Calculated properties

Y8SiTe4Se3 (R-3m, rhombohedral), (0001) surface plane, terminated by a half-occupied layer of Te over 4 Y / r2SCAN+rVV10 / work function 4.55 eV